Simulation summary

* Ta3Nb3C2P4 [P-3m1, trigonal]: DFT-PBEsol density of electronic states g(E) within roughly 0.4 eV on either side of the Fermi level 0.673 states/eV per atom
* HfNb2CN2 [Immm, orthorhombic]: DFT-PBEsol density of electronic states g(E) within roughly 0.4 eV on either side of the Fermi level 0.393 states/eV per atom
* KMnP2S7 [C2]: DFT (LDA) density of electronic states g(E) within roughly 0.4 eV on either side of the Fermi level 0.176 states/eV per atom, largest on-site spin moment 3.910 Bohr magnetons
* HfTi2W3N6 [P3m1]: DFT (LDA) density of electronic states g(E) within roughly 0.4 eV on either side of the Fermi level 0.364 states/eV per atom
* WMo3STe7 [Pm, monoclinic], sheared by +4.5% between the [010] and [001] axes: r2SCAN+D3(BJ) density of electronic states g(E) within roughly 0.4 eV on either side of the Fermi level 0.285 states/eV per atom, energy relative to the unstrained structure 3.547 meV per atom, shear component of the stress tensor 0.985 GPa
* ZnCoNiO4 [Imma, orthorhombic]: DFT-PBE density of electronic states g(E) within roughly 0.4 eV on either side of the Fermi level 0.351 states/eV per atom, degree of spin polarisation around E_F 67.89 %, largest on-site spin moment 0.847 Bohr magnetons
* Pt7NiGe3Si5 [Pm, monoclinic], under biaxial strain of +1.2% in the (001) plane: DFT-r2SCAN density of electronic states g(E) within roughly 0.4 eV on either side of the Fermi level 0.251 states/eV per atom
* ZrCo6Ge3Si3 [P-6m2, hexagonal]: DFT (LDA) (remark: doubtful: the average over energy may be far from the value at the Fermi level itself, and can even change the other way) density of electronic states g(E) within roughly 0.4 eV on either side of the Fermi level 0.704 states/eV per atom